Simulation summary

reaction Hf(NH3)CpCl3* → Hf(NH3)CpCl2* + Cl* on Hf/N-terminated HfN(100) by harmonic transition-state theory on rev-vdW-DF2 (remark: this method missed its lab check on barriers; an adsorbate's ring lies on the surface, and has nearly left its metal) -> log₁₀ of the forward rate constant kf (s⁻¹) at 200 °C 5.8, log₁₀ of the forward rate constant kf (s⁻¹) at 300 °C 6.9, log₁₀ of the forward rate constant kf (s⁻¹) at 400 °C 7.7
the reaction SiH2C(CH3)(NCH3)2* → SiHC(CH3)(NCH3)2* + H* on Ni/Si-terminated NiSi(010) (axes b < a < c) by harmonic transition-state theory on optB88-vdW//rev-vdW-DF2 (remark: the same calculation in rev-vdW-DF2 missed its lab check on barriers) -> log₁₀ of the forward rate constant kf (s⁻¹) at 200 °C 8.9, log₁₀ of the forward rate constant kf (s⁻¹) at 300 °C 9.7, log₁₀ of the forward rate constant kf (s⁻¹) at 400 °C 10.3, log10 of the reverse rate constant in s⁻¹ at 300 °C, per site at unit coverages 8.8
H loss from Si2H6* to give SiH3SiH2* and H* on the Si-terminated (112) facet of tetragonal-phase MoSi2 already carrying 16.9 F adatoms per nm², 1.24 nm² cell by harmonic transition-state theory on r2SCAN+rVV10//rev-vdW-DF2 (remark: the same calculation in rev-vdW-DF2 missed its lab check on clean surfaces' barriers; the surface itself rearranges; the layer has a lower arrangement that the search missed; the layer rearranges into a higher form than its reference, and a lower one may exist; may include a further rebuilding of the surface) -> log₁₀ of the forward rate constant kf (s⁻¹) at 200 °C -0.3, log₁₀ of the forward rate constant kf (s⁻¹) at 300 °C 1.8, log₁₀ of the forward rate constant kf (s⁻¹) at 400 °C 3.2
the reaction IrCl(CO)3* → IrCl(CO)2* + CO* on Ir(111) precovered with 15.5 Zn per nm², 1.03 nm² cell by harmonic transition-state theory on rev-vdW-DF2 (remark: this method missed its lab check on clean surfaces' barriers; it may split as it lands; the barrier may be too high, as the path starts above the reactants' lowest state; the path may rise further; only an estimate, as no saddle converged; may be too fast, as any rise to the separated fragments isn't counted; further bonds break past the saddle) -> log₁₀ of the forward rate constant kf (s⁻¹) at 200 °C -1.7, log₁₀ of the forward rate constant kf (s⁻¹) at 300 °C 0.8, log₁₀ of the forward rate constant kf (s⁻¹) at 400 °C 2.6
the reaction Ti(CH3)Cl* → Ti(CH3)* + Cl* on Al-terminated Al3Ti(110) precovered with 5.7 Al(CH3) per nm², 1.4 nm² cell by harmonic transition-state theory on r2SCAN+rVV10//rev-vdW-DF2 (remark: the same calculation in rev-vdW-DF2 missed its lab check on clean surfaces' barriers; the layer has a lower arrangement that the search missed; the barrier may be too high, as the path starts above the reactants' lowest state; the layer rearranges into a higher form than its reference, and a lower one may exist; the search may have missed a lower arrangement of the layer) -> log₁₀ of the forward rate constant kf (s⁻¹) at 200 °C 1.8, log₁₀ of the forward rate constant kf (s⁻¹) at 300 °C 3.7, log₁₀ of the forward rate constant kf (s⁻¹) at 400 °C 5.0
the reaction SiH2CH3* → CH3* + SiH2* on Si-terminated ZrSi2(021) (axes c < a < b) by harmonic transition-state theory on rev-vdW-DF2 (remark: this method missed its lab check on barriers; the barrier may be too low, as DFT didn't follow the whole path; a much lower path may exist) -> log₁₀ of the forward rate constant kf (s⁻¹) at 200 °C -5.2, log₁₀ of the forward rate constant kf (s⁻¹) at 300 °C -2.2, log₁₀ of the forward rate constant kf (s⁻¹) at 400 °C -0.1, log10 of the reverse rate constant in s⁻¹ at 300 °C, per site at unit coverages -3.9
surface reaction CCHCHCHC_ads → CHCHCHC_ads + C_ads over Pt(111) by harmonic transition-state theory on RPBE//rev-vdW-DF2 (remark: the barrier may be too low, as DFT didn't follow the whole path) -> log₁₀ of the forward rate constant kf (s⁻¹) at 200 °C -7.1, log₁₀ of the forward rate constant kf (s⁻¹) at 300 °C -3.7, log₁₀ of the forward rate constant kf (s⁻¹) at 400 °C -1.3, log10 of the reverse rate constant in s⁻¹ at 300 °C, per site at unit coverages 3.5
decomposition of SiH3Cl* to SiH3* + Cl* over Co/Si-terminated CoSi(100) in the presence of coadsorbed PF3 (4.3 nm⁻²), 1.17 nm² cell by harmonic transition-state theory on r2SCAN+rVV10//rev-vdW-DF2 (remark: the same calculation in rev-vdW-DF2 missed its lab check on clean surfaces' barriers; it may split as it lands; the slab's lower magnetic state isn't used) -> log₁₀ of the forward rate constant kf (s⁻¹) at 200 °C 4.5, log₁₀ of the forward rate constant kf (s⁻¹) at 300 °C 5.8, log₁₀ of the forward rate constant kf (s⁻¹) at 400 °C 6.7
reaction Ru(CH2CHCHCH2)(PhEt)* → Ru(cyclo[C(CHCH3)CHCHCHCHCH])(CH2CHCHCH2)* + H* on Ru(0001) precovered with 7.5 H per nm², 1.59 nm² cell, PhEt: ethylbenzene by harmonic transition-state theory on rev-vdW-DF2 (remark: this method missed its lab check on clean surfaces' barriers; a bond is so stretched that an adsorbate may be little more than its pieces; may be too fast, as any rise to the separated fragments isn't counted) -> log₁₀ of the forward rate constant kf (s⁻¹) at 200 °C 8.5, log₁₀ of the forward rate constant kf (s⁻¹) at 300 °C 9.1, log₁₀ of the forward rate constant kf (s⁻¹) at 400 °C 9.6
W(CH3)6* → W(CH3)5* + CH3* on tetragonal WSi2(112) (Si-terminated) with 6.4 Cl/nm² preadsorbed, 1.24 nm² cell by harmonic transition-state theory on RPBE//rev-vdW-DF2 (remark: the surface itself rearranges; an adsorbed state may be short-lived; only a state on top of the layer, and a chemisorbed one may have been missed; the layer has a lower arrangement that the search missed; the layer rearranges into a higher form than its reference, and a lower one may exist; may include a further rebuilding of the surface; no saddle, as the path falls straight to the products; may be too fast, as any rise to the separated fragments isn't counted; further bonds break past the saddle; the reactant is unbound in this method, so this means little) -> log₁₀ of the forward rate constant kf (s⁻¹) at 200 °C 1.5, log₁₀ of the forward rate constant kf (s⁻¹) at 300 °C 3.2, log₁₀ of the forward rate constant kf (s⁻¹) at 400 °C 4.4
reaction Rh(EtCp)(cod)* + O* → Rh(cyclo[CCH2CH2CHCHCH2CH2CH])(EtCp)* + OH* on Rh(211), cod: 1,5-cyclooctadiene by harmonic transition-state theory on optB88-vdW//rev-vdW-DF2 (remark: the same calculation in rev-vdW-DF2 missed its lab check on barriers; an adsorbate's ring lies on the surface, and has nearly left its metal) -> log10 of the forward rate coefficient in s⁻¹ per surface site at 200 °C, for unit coverages of the reactants 5.4, log10 of the forward rate coefficient in s⁻¹ per surface site at 300 °C, for unit coverages of the reactants 6.7, log10 of the forward rate coefficient in s⁻¹ per surface site at 400 °C, for unit coverages of the reactants 7.7, log10 of the reverse rate constant in s⁻¹ at 300 °C, per site at unit coverages 0.9
ALD surface step MoCl5* + Si* → MoCl4* + SiCl* on Mo(321) with 5.4 nm⁻² of preadsorbed Si, 1.11 nm² cell by harmonic transition-state theory on r2SCAN+rVV10//rev-vdW-DF2 (remark: the same calculation in rev-vdW-DF2 missed its lab check on clean surfaces' barriers; an adsorbed state may be short-lived; it may split as it lands; a lower minimum lies just before the saddle; may be too fast, as any rise to the separated fragments isn't counted) -> log10 of the forward rate coefficient in s⁻¹ per surface site at 200 °C, for unit coverages of the reactants 13.0, log10 of the forward rate coefficient in s⁻¹ per surface site at 300 °C, for unit coverages of the reactants 13.1, log10 of the forward rate coefficient in s⁻¹ per surface site at 400 °C, for unit coverages of the reactants 13.0
reaction Cu(dmap)2* → Cu(CH3N(CH3)CH2C(CH3)O)(dmap)* + H* on Al-terminated θ-CuAl2(001) precovered with 21.9 Cu per nm², 1.83 nm² cell, dmap: 1-dimethylamino-2-propoxide by harmonic transition-state theory on rev-vdW-DF2 (remark: this method missed its lab check on clean surfaces' barriers; the surface itself rearranges; a bond is so stretched that an adsorbate may be little more than its pieces; the layer has a lower arrangement that the search missed; the barrier may be far too high, as the path may not begin at the reactant's lowest pose; the layer rearranges into a lower form than its reference; the layer is metastable; may be too fast, as any rise to the separated fragments isn't counted) -> log₁₀ of the forward rate constant kf (s⁻¹) at 200 °C 1.9, log₁₀ of the forward rate constant kf (s⁻¹) at 300 °C 4.0, log₁₀ of the forward rate constant kf (s⁻¹) at 400 °C 5.4
reaction NiCp(NO)* → Ni(NO)* + (Cp)* on Al-terminated NiAl(100) by harmonic transition-state theory on r2SCAN+rVV10//rev-vdW-DF2 (remark: the same calculation in rev-vdW-DF2 missed its lab check on barriers; an adsorbate's ring lies on the surface, and has nearly left its metal; it probably has a faster way to split; no saddle, and the path may rise further) -> log₁₀ of the forward rate constant kf (s⁻¹) at 200 °C 8.2, log₁₀ of the forward rate constant kf (s⁻¹) at 300 °C 9.0, log₁₀ of the forward rate constant kf (s⁻¹) at 400 °C 9.6
CH3O(ads) → CH3(ads) + O(ads) on HfSi(210) (Si termination, b < c < a setting) by harmonic transition-state theory on r2SCAN+rVV10//rev-vdW-DF2 (remark: the same calculation in rev-vdW-DF2 missed its lab check on barriers; a structure isn't fully relaxed) -> log₁₀ of the forward rate constant kf (s⁻¹) at 200 °C -0.2, log₁₀ of the forward rate constant kf (s⁻¹) at 300 °C 2.1, log₁₀ of the forward rate constant kf (s⁻¹) at 400 °C 3.7, log10 of the reverse rate constant in s⁻¹ at 300 °C, per site at unit coverages -6.1
reaction Al(CH3)2BrCl* → Al(CH3)2Br* + Cl* on Al-terminated D023-ZrAl3(110) by harmonic transition-state theory on optB88-vdW//rev-vdW-DF2 (remark: the same calculation in rev-vdW-DF2 missed its lab check on barriers) -> log₁₀ of the forward rate constant kf (s⁻¹) at 200 °C 7.3, log₁₀ of the forward rate constant kf (s⁻¹) at 300 °C 8.2, log₁₀ of the forward rate constant kf (s⁻¹) at 400 °C 8.9, log10 of the reverse rate constant in s⁻¹ at 300 °C, per site at unit coverages 6.3